Calculated properties

We ran r²SCAN+rVV10 on C49 ZrSi2(010)/cubic Co2MnGa(100) and found that its W_sep is 4.97 J m⁻², its shortest nearest-neighbour distance across the interface is 2.14 Å and its contact potential difference Φ(ZrSi2) − Φ(Co2MnGa) is 1.04 eV.
We ran r²SCAN+rVV10 on hexagonal C(0001)/rhombohedral CuRhO2(01-12) and found that its shortest nearest-neighbour distance across the interface is 2.66 Å and its interfacial dipole is -0.70 eV.
When V2C on top of diamond(110) is calculated with r2SCAN, the interfacial energy per unit area (γ_int) is 3.81 J m⁻².
When cubic BAs(110)/rhombohedral GaF3(01-12) is calculated with r²SCAN+rVV10, the W_sep is 0.98 J m⁻², the shortest nearest-neighbour distance across the interface is 1.44 Å and the interfacial dipole is -1.79 eV.